Computed values

Within r2SCAN, cubic WO2 (tungsten dioxide) (space group Fm-3m, cubic) (remark: doubtful: it includes the strain energy of another functional's geometry) is found to have an energy relative to the P63/mmc structure of 535.3 meV/atom.
Within SevenNet-l3i5 (machine-learned potential), rhombohedral ZnTe (zinc telluride) (space group R3m, rhombohedral) is found to have an energy relative to the wurtzite structure of -10.61 meV/atom.